Calculated properties

Formula	Space group	System	Functional	Remark	WF [eV]
Ti₂ZnAl₃ intermetallic	-	(100)-oriented film, about 8 Å thick (on the ordered crystal's own axes), with Ga for the outermost Al	TM	-	4.21
hexagonal zirconium titanium germanide ZrTiGe(101̄0) surface	No. 189	18.3 Å film	mBEEF	-	3.56
Sr2MgSn	Fm-3m	(110) surface, 14.2 Å film	LDA	-	3.28
rhombohedral lanthanum palladium phosphide La₂Pd₆P(0001) surface	No. 166	22.6 Å film	r²SCAN+SOC	-	4.14
Y5CuGa4	P4/mmm	(110) surface, 4.9 Å film	r2SCAN	-	3.18
tetragonal Hf₄ZrCu intermetallic	No. 123	(110)-oriented surface, 8.8 Å film	TM	-	3.98
rhombohedral CoPd₃ intermetallic	No. 166	(112̄0)-oriented surface, 6.7 Å film	PBEsol	-	4.62
V2RhPt3	Pmm2	(110) surface, 8.7 Å film	r2SCAN	-	5.05
B1 neptunium monoantimonide(001) surface	-	12.2 Å film	PBEsol+D3(BJ)-ATM	-	4.25
rhombohedral magnesium titanium carbide MgTi₂C(112̄0) surface	No. 166	4.6 Å film	HSE06	-	3.25
monoclinic Ca₂In₂Bi₃ intermetallic	No. 12	(110)-oriented surface, 8.7 Å film	r²SCAN+D3(BJ)+SOC	-	3.65
L12 NbRu₃(311) surface	-	5.8 Å film	PBEsol	-	4.38
monoclinic lanthanum tungsten molybdenum carbide La₂WMoC₃(010) surface	No. 8	8.5 Å film	HSE06	-	2.77
orthorhombic hafnium titanium nitride HfTi₂N₂(010) surface	No. 71	8.2 Å film	PBEsol	-	3.11
Co₂PtNi₂ intermetallic	-	(001)-oriented film, about 8 Å thick ({110} on the underlying tetragonal axes)	HSE06	-	3.93
tetragonal Hf₅RuRh₄ intermetallic	No. 123	(110)-oriented surface, 9.3 Å film	GAM	-	3.96
delafossite RhPdO₂(101̄0) surface	-	5.2 Å film	HISS	-	5.30
hexagonal CaMgCu intermetallic	No. 189	(101̄0)-oriented surface, 6.5 Å film	HSE06	-	2.81
tetragonal TaGeSb(100) surface	No. 129	9.3 Å film	HISS+SOC	-	4.54
orthorhombic zirconium rhodium antimonide ZrRh₈Sb₂(001) surface	No. 71	6.1 Å film	PBEsol	-	4.82
tetragonal Ir₄CoAl₅ intermetallic	No. 123	(101)-oriented surface, 11.6 Å film	r2SCAN	doubtful	4.21
barium iridium arsenide BaIrAs₂	-	(001)-oriented film, about 11 Å thick (on the ordered crystal's own axes), with Co for the outermost Ir	HISS	-	3.50
MgY2Sc	P4/mmm	(110) surface, 12.4 Å film	optPBE-vdW	-	3.25
tetragonal RuNi₂Al₃ intermetallic	No. 123	(101)-oriented surface, 11.2 Å film	LDA	-	4.68
tetragonal Y₅Pd₄In intermetallic	No. 123	(110)-oriented surface, 9.9 Å film	r2SCAN	-	3.24
Au2Cu	Pnma	(010) surface, 4.0 Å film	WC	-	4.99
scandium nickel silicide Sc₂Ni₆Si	-	(100)-oriented film, about 8 Å thick (on the ordered crystal's own axes)	GAM	-	3.77
L12 TaRh₃(111) surface	-	4.4 Å film	vdW-DF3-opt1	-	5.13
copper tin chloride Cu₂SnCl₆	-	neutral vacant Cu site in a sheet, 36-atom cell	r²SCAN+D3(BJ)-ATM	doubtful	6.13
CaRuCoSi2	I-4m2	(100) surface, 12.0 Å film	BLYP	-	3.86
Fe3Ga2	-	(10-11) film, about 8 Å thick	HSE06	doubtful	4.16
hexagonal Co₂Sn₃ intermetallic	No. 194	(0001)-oriented surface, 18.9 Å film	optB86b-vdW	-	4.33